DFT results

B at the Σ7 (111) twist grain boundary in fcc Cu (0.86 solute atoms per nm²) was studied in PBEsol (remark: the same calculation in r2SCAN missed its lab check), where its segregation energy from its most stable site in bulk Cu (negative if bound) (most stable site) equals -0.61 eV.